First-principles data

1. HfZrO4 in Pc, interstitial O, polar orthorhombic phase, Hf and Zr in alternate (001) planes, charge -2, C1 symmetry: PBEsol at r2SCAN's lattice mean O–Zr distance (defect O to 2 Zr neighbours) 2.093 angstrom